DFT results

r²SCAN gives Al diffusion along the fcc-Cu (001) Σ5 twist grain boundary (remark: this method missed its lab check; may depend on the cell's width) a segregation energy, E_seg, with respect to the most stable bulk site in Cu (negative for attraction) of -0.09 eV.